First-principles data

| Compound | Symmetry | Case | Method | Remark | Result |
|---|---|---|---|---|---|
| silver sulphite | P2_1/c | fluorine dopant on an oxygen site, 4e site at (0.35, 0.22, 0.78), most favorable growth conditions for the defect | r2SCAN with HSE06 band edges | - | formation energy with Fermi level at valence band top (charge +1) -0.42 eV; formation energy with Fermi level at valence band top (charge 0) 1.20 eV; formation energy with Fermi level at valence band top (charge -1) 3.19 eV |
| CsTmS2 | R-3m | Tm vacancy | r2SCAN+rVV10 with HSE06 band edges | further charges may be stable | unpaired electrons outside 4f shells (charge +3) 0.00; unpaired electrons outside 4f shells (charge +1) 0.00; unpaired electrons outside 4f shells (charge -2) 1; unpaired electrons outside 4f shells (charge -3) 0.00 |
| GeNSc2 | R-3m | - | DFT-r2SCAN | - | volume 15.3 Å³ per atom |
| AgCuIn2Te4 | I-4 | (101)-oriented surface, outermost layer Cu, subsurface Te and Ag, from the bulk band edges | DFT-HSE06 | - | ionization potential 5.32 eV |
| α-aluminum oxide | - | calcium–nitrogen complex (Ca_Al–N_O) | PBE0 | Ca_Al–N_O(+4) can rearrange into a lower defect; Ca_Al–N_O(+4) may not be converged; the host may rearrange around Ca_Al–N_O(+4) | binding energy (positive if they attract) (Ca_Al(+1) + N_O(+3) → Ca_Al–N_O(+4)) 2.34 eV |
| FO4PZr | C2/c | fluorine self-interstitial, under the most favorable growth conditions for the defect | r2SCAN with HSE06 band edges | - | formation energy with Fermi level in mid gap 0.41 eV |
| lithium hafnate | C2/c | antisite hafnium on the lithium sublattice, at (0, 0.24, 0.25) on a 4e lattice site | r2SCAN with HSE06 band edges | further charges may be stable | transition level above valence band (+3/+1) 4.94 eV; transition level below conduction band (+3/+1) 1.07 eV |
| Be3Se4Zn | P-43m | (310)-oriented surface, outermost layer Zn (out of ZnBeSe2), subsurface Se (out of Be2Se2), ZnBeSe (out of ZnBeSe2), BeSe2 (out of Be2Se2) and ZnBeSe2, from the bulk band edges | DFT-HSE06 | - | ionization potential 5.52 eV |
| calcium scandate | Pnma | (001)-oriented surface, outermost layer O, subsurface O and Ca, from the bulk band edges | DFT-r2SCAN | - | ionization potential 6.12 eV |
| C13H14Cl2N2Zn | P2_1/m | (10-1)-oriented surface, outermost layer 2 H, subsurface 2 H (out of C3H4Cl), Cl, 2 C, C3H2Cl (out of C3H4Cl), ZnC2H2, C2H, H, 2 C and C2N2H4, from the bulk band edges | DFT-HSE06 | - | electron affinity 2.82 eV |
| PRuTa | Pnma | (001)-oriented surface, outermost layer Ru, subsurface P | DFT-r2SCAN | - | tensile surface stress averaged over directions 3.8 N/m |
| m-hafnia | - | titanium–oxygen complex (Ti_Hf–O_i) | PBE0 | - | transition level above valence band (+2/+1) 1.40 eV; transition level above valence band (+1/0) 1.57 eV; transition level above valence band (0/-2) 2.75 eV; transition level above valence band (-2/-3) 4.46 eV; transition level above valence band (-3/-4) 5.95 eV |
| CaxSr1−xSiO3 (x = 0.375) | P-1 | random-alloy phase | DFT-HSE06 | - | calculated band gap with spin-orbit coupling 6.29 eV; calculated gap bowing 0.22 eV |
| NTaZr | P4/nmm | neutral vacancy on the nitrogen sublattice, N-rich regime | DFT-r2SCAN | - | formation energy 3.67 eV |
| rhodium monoboride | P6_3/mmc | (10-10)-oriented surface, outermost layer Rh, subsurface 2 B | DFT-r2SCAN | - | work function 4.37 eV |
| baddeleyite (zirconium dioxide) | - | vacancy–hydrogen complex (V_O–H_i) | DFT-r2SCAN | the atom fills the vacancy | metastable transition level above valence band (+2/+1) 0.46 eV |
| Hg2P2Se6 | C2/c | fluorine dopant on a selenium site, Wyck. 8f, x/a = 0.21, y/b = 0.11, z/c = 0.16 | r2SCAN+rVV10 with HSE06 band edges | - | transition level above valence band (+1/-1) 1.38 eV; transition level below conduction band (+1/-1) 0.52 eV |
| AgBaLaSSe2 | Cmcm | vacancy on the sulfur sublattice | DFT-HSE06 | further charges may be stable | transition level above valence band (+2/+1) 1.08 eV; transition level below conduction band (+2/+1) 1.23 eV; transition level above valence band (+1/0) 1.11 eV; transition level below conduction band (+1/0) 1.20 eV |
| silicon | - | nitrogen–tin complex (N_Si–Sn_Si) | DFT-r2SCAN | - | transition level above valence band (+1/0) 0.42 eV; transition level above valence band (0/-1) 0.71 eV |
| Ba3Cu2O10PtY2 | C2/m | (100)-oriented surface, outermost layer YO2, subsurface O, from the bulk band edges | DFT-HSE06 | - | ionization potential 4.47 eV |
| CaCuPtSi2 | I-4m2 | (101)-oriented surface, outermost layer Ca, subsurface Pt | DFT-r2SCAN | - | work function 2.22 eV |
| Rb4P2S6·6H2O | P21/c | (100) surface, ending in half a plane of H over H, O, H, O, H, half a plane of H and Rb | DFT-r2SCAN | - | tensile surface stress averaged over directions 0.2 N/m |
| ZnO1−xTex (x = 0.067) | F-43m | random-alloy phase | DFT-r2SCAN | - | formation energy -1.48 eV per atom |
| bixbyite indium(III) oxide | - | zinc–fluorine complex (Zn_In–F_i) | DFT-HSE06 | Zn_In–F_i(+1) can rearrange into a lower defect; Zn_In–F_i can rearrange into a lower defect; the host may rearrange around Zn_In(+1); F_i can rearrange into a lower defect | binding energy (positive if they attract) (Zn_In(+1) + F_i(0) → Zn_In–F_i(+1)) 0.26 eV |